Simulation summary

compound	symmetry	functional	result	experimental value
Cs$_6$HBr$_2$Cl$_3$	C2/m, no. 12	HSE06 hybrid DFT	computed band gap 4.2 eV	-
Sr6IrBi2	#189	r2SCAN+rVV10	nearest neighbours (Sr–Ir) 3.18 Å; nearest neighbours (Sr–Bi) 3.41 Å	-
HfTaGe	P4/nmm	r2SCAN meta-GGA	formation energy -0.6 eV/atom	-
NaScCrCl$_6$	C2/c, no. 15	r2SCAN+U+rVV10	energy above hull 4 meV/atom; density 2.58 g/cm³	-
Rb$_2$Np$_3$HfO$_{12}$	R$\bar{3}$m, no. 166	r2SCAN+U	largest spin moment within a sphere 1.03 μB	-
KH$_2$AsO$_4$ (potassium dihydrogen arsenate)	I$\bar{4}$2d, no. 122	r2SCAN meta-GGA	formation energy -1.5 eV/atom	formation enthalpy = -1180.7 kJ/mol (298 K)
CeVBr$_6$	C2/m, no. 12	r2SCAN+U+rVV10 shifted to the HSE06 gap	refractive index at long wavelengths 2.35; electronic permittivity 5.51; birefringence at long wavelengths 0.715; birefringence at 589 nm 1.479; onset of direct absorption at 1 per μm 1.71 eV; computed onset above band gap 0.09 eV	-
WMoMn$_4$	F$\bar{4}$3m, no. 216	r2SCAN+SOC	magnetic anisotropy constant 3.51 MJ/m³; magnetic anisotropy energy 0.44 meV per magnetic atom	-
Y$_3$AgGa$_3$	C2/m, no. 12	r2SCAN meta-GGA	resistivity times mean free path along worst axis 46.7 ×10⁻¹⁶ Ω m²	-
MnRh$_2$Al$_8$	Immm, no. 71	r2SCAN meta-GGA	states at the Fermi level 0.20 per eV per atom	-
Hf$_4$PtN$_2$	Cmcm, no. 63	r2SCAN meta-GGA	field gradient Vzz (N) 0.56 ×10²¹ V/m²; field gradient's asymmetry (N) 0.68; quadrupole coupling size (N) 0.278 MHz; highest NQR line (N) 0.255 MHz	-
CaSc$_2$ZrO$_6$	R3, no. 146	r2SCAN meta-GGA	energy above hull 41 meV/atom; cohesive energy 6.97 eV/atom; density 4.21 g/cm³	-
C10H10AgN3O5	P-1, No. 2	r2SCAN+rVV10	energy above hull 372 meV/atom; cohesive energy 4.78 eV/atom; density 2.12 g/cm³	-
BaLuCuS$_3$	Cmcm, no. 63	r2SCAN+SOC	r2SCAN gap with the coupling 1.37 eV	-
Cs$_3$Nb$_2$OCl$_{10}$	I4/mmm, no. 139	r2SCAN+rVV10	nearest neighbours (Nb–O) 1.88 Å; nearest neighbours (Nb–Cl) 2.40 Å; nearest neighbours (Cs–Cl) 3.45 Å	-
BaBiAs	P21/m	r2SCAN+rVV10	elastic constant (C44) 13.4 GPa; elastic constant (C55) 21.7 GPa; elastic constant (C66) 20.2 GPa; elastic constant (C15) -3.5 GPa; elastic constant (C25) -0.4 GPa; elastic constant (C35) 1.9 GPa	-